Simulation summary

Q: What does r2SCAN meta-GGA give for a Br_{S} center (site 5 of 5) in ordered Mg0.4Zn0.6S in R3m, #160 (20% Br)?
A: The a is 3.921 Å, the lattice parameter c is 51.22 Å, the average distance from the dopant site to its 4 nearest neighbors is 2.810 Å and the relative variation of the volume per atom is 9.332 %.

Task: estimate the DFT (PBEsol) result for a Cl_{Se} center (site 3 of 3) in HfS2Se2Sn in Cm, #8 (12.5% Cl).
Answer: a 12.94 Å, lattice constant b 7.460 Å, lattice parameter c 7.307 Å, average distance from the dopant site to its 3 nearest neighbors 2.759 Å and relative variation of the volume per atom 0.991 %